formula, space group, system, method, remark, result, experimental value
rhombohedral WTa2B6, R-3m, -, r2SCAN, -, V/N 9.0 Å^3/atom, -
trigonal Be5Cd3S4Se4, P3m1, at p = 4 GPa, HSE06, -, effective mass of electrons 0.34 m_e, -
trigonal PdCr2Te6, P-31m, -, rev-vdW-DF2, -, total magnetic moment per atom 0.56 μB/atom, -
triclinic ordered ZnAs0.75P1.25, P1, -, LDA, doubtful: it includes the strain energy of another functional's geometry, heat of formation -0.07 eV per atom, -
trigonal TiW2S2Se4, P3m1, -, LDA, -, density of states within about 0.2 eV of the Fermi energy 0.263 states/eV per atom, -
rhombohedral Sn3TiS8, R-3m, (11-20) plane strained biaxially by -2%, r2SCAN, -, V/N 22.2 Å^3/atom, -
rock-salt SnTe, -, -, HSE12, -, calculated E_gap 0.31 eV, "band gap = 0.18 eV (NaCl type, 300 K)"
cubic PdHf2Cr, Fm-3m, -, PBEsol+DMFT, -, calculated E_gap 0.00 eV, -